Calculated properties

According to r2SCAN meta-GGA, an O atom (bonded to 4 In; 3.41 Å from the defect) (the lower in coupling of 2 such) at an O vacancy (charge +2; the missing O was bonded to 2 In and 1 Zn; nearest metals Zn at 2.2 Å, In at 2.3 Å, In at 2.9 Å, Ga at 3.0 Å and In at 3.6 Å) in a-InGaZnO (In:Ga:Zn = 10:1:1) (remark: such values missed their lab check; a learned potential made the glass) has a NQCC C_Q for ¹⁷O of 0.89 MHz and an asymmetry parameter η of the electric field gradient tensor of 0.74.
At the r2SCAN meta-GGA level, an O atom (bonded to 2 In and 1 Ga; 3.00 Å from the defect) at an O vacancy holding one H (charge +1; as H on metal; the missing O was bonded to 3 In and 1 Ga; nearest metals In at 2.1 Å, In at 2.3 Å, In at 2.3 Å, Ga at 2.4 Å and Ga at 3.7 Å) in a-InGaZnO (In:Ga:Zn = 3:2:1) (remark: such values missed their lab check; a learned potential made the glass) shows a NQCC C_Q for ¹⁷O of 5.13 MHz and an asymmetry parameter η of the electric field gradient tensor of 0.49.
According to LAK on r2SCAN geometries, an O atom (bonded to 3 Ga; 2.58 Å from the defect) at an O vacancy (charge +2; the missing O was bonded to 3 Ga; nearest metals Ga at 1.6 Å, Ga at 2.1 Å, Ga at 2.2 Å, Ga at 3.1 Å and Ga at 3.3 Å) in amorphous Ga₂O₃ (remark: such values missed their lab check; a learned potential made the glass; includes a lasting rearrangement of the glass) has a NQCC C_Q for ¹⁷O of 4.94 MHz.
According to r2SCAN meta-GGA, an O atom (bonded to 2 In and 1 Ga; 3.16 Å from the defect) at an O vacancy (charge 0; the missing O was bonded to 1 In and 2 Ga; nearest metals Ga at 1.7 Å, Ga at 2.0 Å, In at 2.4 Å, In at 2.9 Å and Ga at 3.7 Å) in amorphous In-Ga oxide (In:Ga = 2:1) (remark: such values missed their lab check; a learned potential made the glass; it may ionize in a larger cell) has a NQCC C_Q for ¹⁷O of 3.92 MHz and an asymmetry parameter η of the electric field gradient tensor of 0.56.